Q: What does r2SCAN give for Si: silicon with 1 P added and 3 Si removed, in charge state +1, structure 025eb3?
A: The energy relative to the initial configuration is -1.66 eV.